Task: estimate the HSE06 (partly with r2SCAN force constants) + T-matrix and Boltzmann transport result for a P(N) center in beta-Si3N4 (P6_3/m, No. 176) (neutral phosphorus relaxed away from the 6h nitrogen position, 1×10²⁰ defects per cm³, mean over crystal directions) (remark: the same calculation in r2SCAN missed its lab check; may not be converged in the phonon mesh; this method makes the pure crystal's conductivity far too high).
Answer: additional thermal resistivity at 300 K 4.8 m K/kW